Calculations on the (100) surface of Ta2AlO6 (space group P42/mnm) (7.0 Å film) with DFT (LDA) yield a vacuum work function of 4.57 eV.

With DFT-PBEsol, we obtain for the (0001) facet of C40 tantalum digermanide (slab thickness = 6.7 Å) a vacuum work function of 4.37 eV.

With HISS, we obtain for the (11-20) surface of Sc4InC2S (space group P-6m2) (6.7 Å film) a vacuum work function of 3.15 eV.

With DFT-PBEsol, we obtain for the (101) facet of NiAuIn4 (space group P4/mmm, No. 123) (slab thickness = 3.7 Å) a vacuum work function of 4.06 eV.

With DFT (r2SCAN), we obtain for the (101) facet of LaRhGeO (space group P4/nmm, No. 129) (slab thickness = 11.1 Å) a vacuum work function of 2.62 eV.

With DFT (r2SCAN), we obtain for the (11-20) facet of RuIr (space group P-6m2, No. 187) (slab thickness = 6.8 Å) a vacuum work function of 4.62 eV.

Calculations on the (100) facet of TaCoNi2 (space group I-4m2, No. 119) (slab thickness = 7.2 Å) with hybrid DFT (HSE06) yield a vacuum work function of 4.43 eV.

Calculations on the (001) facet of LaSn (space group Cmcm, No. 63) (slab thickness = 8.8 Å) with DFT (r2SCAN) yield a vacuum work function of 2.99 eV.

With DFT-PBEsol, we obtain for a (10-10) film of La6In2Sb (about 8 Å thick, orientation given in the ordered crystal's axes, with zinc in place of the outermost indium) a vacuum work function of 2.92 eV.

With DFT (r2SCAN), we obtain for the (100) surface of TaNi7As2 (space group I4/mmm) (3.7 Å film) a vacuum work function of 4.60 eV.

Calculations on the (100) surface of Co2Pt2Ni3 (space group C2/m) (8.0 Å film) with BEEF-vdW yield a vacuum work function of 4.82 eV.

With HSE12s, we obtain for the (10-10) facet of Ru3CuAl2 (space group P-3m1, No. 164) (slab thickness = 14.5 Å) a vacuum work function of 4.83 eV.